We ran r²SCAN on neutral vanadium on the Hf site (site 2 of 3) in Hf3VC2As2 (space group P3m1) (periodic cell with 32 atoms) and found that its DOS near E_F (about ±0.4 eV) is 0.420 states/eV per atom. We ran r²SCAN on Zr2Ti2GeSi (space group P4mm) and found that its DOS near E_F (about ±0.4 eV) is 0.778 states/eV per atom. We ran GAM on Ta substituting for Al (site 2 of 2) in D022 NbAl3 (space group I4/mmm) (1 in 27) and found that its DOS near E_F (about ±0.4 eV) is 0.305 states/eV per atom. We ran LDA on Ca5In (space group P4/mmm) and found that its DOS near E_F (about ±0.4 eV) is 0.992 states/eV per atom. We ran LDA (VWN) on substitutional Ta (Ta(Fe)) in α-iron (12.5% Ta doping) and found that its DOS near E_F (about ±0.4 eV) is 0.820 states/eV per atom, its degree of spin polarisation around E_F is 12.17 %, its net μ_spin per cell is 13.71 Bohr magnetons and its largest on-site spin moment is 2.349 Bohr magnetons. We ran r²SCAN on a Ge atom occupying a Si lattice site (Ge(Si)) in UNi2Si2 (space group Fmmm) (on 1 of 12 sublattice sites) and found that its DOS near E_F (about ±0.4 eV) is 0.671 states/eV per atom, its degree of spin polarisation around E_F is 0.92 %, its net μ_spin per cell is 0.117 Bohr magnetons and its largest on-site spin moment is 2.179 Bohr magnetons. When a neutral Se vacancy (V(Se)) (site 2 of 2) in Pt3S2Se2Te2 (space group Cm) (periodic cell with 36 atoms) is calculated with rVV10 (remark: doubtful: it relaxed to a cell whose proportions differ from the given one's by over 8%), the DOS near E_F (about ±0.4 eV) is 0.354 states/eV per atom. We ran PBEsol on a Ga atom occupying an In lattice site (Ga(In)) (site 1 of 2) in Sr9In3O2 (space group P-3) (on 1 of 9 sublattice sites) and found that its DOS near E_F (about ±0.4 eV) is 0.825 states/eV per atom.